According to Boltzmann equation in r²SCAN+U, monoclinic W<sub>3</sub>V<sub>2</sub>O<sub>14</sub> in P2<sub>1</sub>/c (temperature: 300) has a mean lattice thermal conductivity at 300 K by the Boltzmann equation in r2SCAN+U of 1.80 W/(m K), a mean width of the phonons, as a share of their frequency, in r2SCAN+U at 300 K of 5.4 % and a share of the lattice thermal conductivity that is tunnelling between modes in r2SCAN+U at 300 K of 62 %.

According to Boltzmann equation in r²SCAN+U, tetragonal Ti<sub>3</sub>GeO<sub>8</sub> in P-4m2 (temperature: 300) has a mean lattice thermal conductivity at 300 K by the Boltzmann equation in r2SCAN+U of 11.31 W/(m K), a lattice thermal conductivity in r2SCAN+U at 300 K in the worst direction of 6.33 W/(m K), a ratio of the lattice thermal conductivity in r2SCAN+U at 300 K in the best direction to that in the worst of 2.2, a mean width of the phonons, as a share of their frequency, in r2SCAN+U at 300 K of 2.4 % and a share of the lattice thermal conductivity that is tunnelling between modes at 300 K by the Boltzmann equation in r2SCAN+U of 5.59 %.

According to Boltzmann equation in r²SCAN+U, monoclinic MoRaO<sub>4</sub> in P2<sub>1</sub>/c (temperature: 300) has a mean lattice thermal conductivity at 300 K by the Boltzmann equation in r2SCAN+U of 0.57 W/(m K), a lattice thermal conductivity in its worst direction at 300 K by the Boltzmann equation in r2SCAN+U of 0.46 W/(m K), a ratio of the best direction's lattice thermal conductivity to the worst's at 300 K by the Boltzmann equation in r2SCAN+U of 1.41, a mean width of the phonons, as a share of their frequency, in r2SCAN+U at 300 K of 7.1 % and a share of the lattice thermal conductivity that is tunnelling between modes in r2SCAN+U at 300 K of 61 %.

At the Boltzmann equation in r²SCAN+U level, rhombohedral molybdenum(III) oxide in R-3c (temperature: 300) (remark: without scattering by spins) shows a mean lattice thermal conductivity at 300 K by the Boltzmann equation in r2SCAN+U of 29.98 W/(m K), a lattice thermal conductivity in r2SCAN+U at 300 K in the worst direction of 24.4 W/(m K) and a ratio of the best direction's lattice thermal conductivity to the worst's at 300 K by the Boltzmann equation in r2SCAN+U of 1.68.

At the Boltzmann equation in r²SCAN+U level, tetragonal V<sub>3</sub>Mg<sub>2</sub>Pb<sub>2</sub>TlO<sub>12</sub> in I4<sub>1</sub>/acd (temperature: 300) shows a mean lattice thermal conductivity at 300 K by the Boltzmann equation in r2SCAN+U of 0.89 W/(m K), a lattice thermal conductivity in its worst direction at 300 K by the Boltzmann equation in r2SCAN+U of 0.76 W/(m K), a ratio of the best direction's lattice thermal conductivity to the worst's at 300 K by the Boltzmann equation in r2SCAN+U of 1.25, a mean width of the phonons, as a share of their frequency, in r2SCAN+U at 300 K of 5.9 % and a share of the lattice thermal conductivity that is tunnelling between modes in r2SCAN+U at 300 K of 67 %.

At the Boltzmann equation in r²SCAN+U level, tetragonal V<sub>4</sub>CaO<sub>9</sub> in P4/n (temperature: 300) (remark: without scattering by spins) shows a mean lattice thermal conductivity at 300 K by the Boltzmann equation in r2SCAN+U of 8.37 W/(m K), a lattice thermal conductivity in r2SCAN+U at 300 K in the worst direction of 4.41 W/(m K) and a ratio of the lattice thermal conductivity in r2SCAN+U at 300 K in the best direction to that in the worst of 2.3.

At the Boltzmann equation in r²SCAN+U level, monoclinic FeMn<sub>2</sub>CsO<sub>6</sub> in C2/m (temperature: 300) (remark: without scattering by spins) shows a mean lattice thermal conductivity at 300 K by the Boltzmann equation in r2SCAN+U of 9.96 W/(m K), a lattice thermal conductivity in r2SCAN+U at 300 K in the worst direction of 1.70 W/(m K) and a ratio of the lattice thermal conductivity in r2SCAN+U at 300 K in the best direction to that in the worst of 8.5.

According to Boltzmann equation in r²SCAN+U, MnIn2O4 in Fd-3m (temperature: 300, grain: 50) (remark: without scattering by spins) has a mean lattice thermal conductivity at 300 K by the Boltzmann equation in r2SCAN+U of 20.01 W/(m K), a lattice thermal conductivity in its worst direction at 300 K by the Boltzmann equation in r2SCAN+U of 20.01 W/(m K), a ratio of the best direction's lattice thermal conductivity to the worst's at 300 K by the Boltzmann equation in r2SCAN+U of 1.00 and a mean lattice thermal conductivity in r2SCAN+U at 300 K in grains of 50 nm of 5.9 W/(m K).